## amorphous Ga$_{0.16}$As$_{0.33}$Sb$_{0.21}$Se$_{0.3}$
r²SCAN with HSE06's shift results
remark: a learned potential made the glass
RI at 1550 nm: 4.083

## amorphous Ge$_{0.25}$Sb$_{0.18}$Se$_{0.57}$
r²SCAN with HSE06's shift results
remark: a learned potential made the glass
RI at 1550 nm: 3.103

## amorphous In$_{0.16}$Ge$_{0.18}$Te$_{0.66}$
r²SCAN with HSE06's shift results
remark: a learned potential made the glass
RI at 1550 nm: 4.217

## amorphous Ge$_{0.19}$Se$_{0.81}$
r²SCAN with HSE06's shift results
remark: a learned potential made the glass
RI at 1550 nm: 2.485

## amorphous Ge$_{0.06}$As$_{0.05}$Se$_{0.89}$
r²SCAN with HSE06's shift results
remark: a learned potential made the glass
RI at 1550 nm: 2.668

## amorphous Ge44S39Te17
r²SCAN with HSE06's shift results
remark: a learned potential made the glass
RI at 1550 nm: 3.247

## amorphous In$_{0.18}$Ge$_{0.3}$Te$_{0.52}$
r²SCAN with HSE06's shift results
remark: a learned potential made the glass
RI at 1550 nm: 4.440

## amorphous Ge$_{0.15}$Te$_{0.1}$Se$_{0.75}$
r²SCAN with HSE06's shift results
remark: a learned potential made the glass
RI at 1550 nm: 2.725